DFT results

r2SCAN shifted to the HSE06 gap predicts that Ag2ZnGeS4 (space group Pmn21) has a refractive index along the a axis at 589 nm of 2.60, a b-axis refractive index at 589 nm of 2.69 and an index of refraction along c at a wavelength of 589 nm of 2.70.
DFT-r2SCAN predicts that La3Ir2Si2 (space group Cmcm) has a La 5d projected DOS at the Fermi level (states/eV per La atom) of 0.66, a La 4f projected DOS at the Fermi level (states/eV per La atom) of 0.084, an Ir 5d projected DOS at the Fermi level (states/eV per Ir atom) of 0.41 and a Si 3p projected DOS at the Fermi level (states/eV per Si atom) of 0.34.
DFT-r2SCAN predicts that RaCrN2 (space group Cmce) has a mean atoms-in-molecules (AIM) basin volume for Ra of 27.9 Å³, a mean atoms-in-molecules (AIM) basin volume for Cr of 8.8 Å³ and a mean atoms-in-molecules (AIM) basin volume for N of 16.0 Å³.
DFT-r2SCAN predicts that Y3Fe2 (space group P4/mbm) has an Y 4d PDOS per atom integrated over occupied states of 2.1, an occupied Y 4d band center relative to the Fermi level of -1.50 eV, a Fe 3d PDOS per atom integrated over occupied states of 6.7 and an occupied Fe 3d band center relative to the Fermi level of -2.48 eV.
DFT-r2SCAN gives C14 Laves phase Li2Ca (space group P63/mmc) a shortest Li–Li distance of 3.09 angstrom and a minimum Li–Ca interatomic distance of 3.64 angstrom.
DFT-r2SCAN gives LaAsP (space group P21/c) a principal component of the electric field gradient at the lanthanum site of -6.85 ×10²¹ V/m², an EFG asymmetry parameter η at the La site of 0.97, an absolute value of eQV_zz/h at the lanthanum nucleus of 34.1 MHz, a highest nuclear quadrupole resonance frequency of lanthanum of 6.58 MHz, a principal component of the electric field gradient at the arsenic site of -26.3 ×10²¹ V/m² and an EFG asymmetry parameter η at the As site of 0.54.
r2SCAN+rVV10 gives RbTlTcBr6 (space group C2/c) a Curie-Weiss temperature θCW of -51 K.
DFT-r2SCAN gives Sr3In4 (space group Immm) a spectral width of the indefinite-permittivity range of 0.44 eV and a mean ε2 over 800–2500 nm (interband only, no Drude term) of 17.
DFT-HSE06 gives CuIn2AsTe2 (space group I-4m2) a calculated energy gap of 0.63 eV.
DFT-r2SCAN gives ScNiPdAu (space group I-4m2) a mean atoms-in-molecules (AIM) basin volume for Sc of 9.9 Å³, a mean atoms-in-molecules (AIM) basin volume for Ni of 13.8 Å³, a mean atoms-in-molecules (AIM) basin volume for Pd of 17.8 Å³ and a mean atoms-in-molecules (AIM) basin volume for Au of 20.1 Å³.
r2SCAN+rVV10 predicts that Sc2In3NpSe6 (space group C2/m) has a principal component of the electric field gradient at the scandium site of 0.28 ×10²¹ V/m², an EFG asymmetry parameter η at the Sc site of 0.09, an absolute value of eQV_zz/h at the scandium nucleus of 1.50 MHz and a highest nuclear quadrupole resonance frequency of scandium of 0.321 MHz.
DFT-r2SCAN predicts that Ba2Pt5Ge4 (space group Cmce) has a worst-axis resistivity scaling figure of merit ρ0 × λ of 39.3 ×10⁻¹⁶ Ω m².